Calculated properties

orthorhombic CuSiO<sub>3</sub> (copper metasilicate) (Pmma, no. 51), P on the Cu site (PCu), on 1 of 6 sublattice sites
functional: r²SCAN+D3(BJ)
remark: not the ground state
mean distance from the doped site to its 4 nearest neighbours: 1.983 Å
change in volume per atom: 7.042 %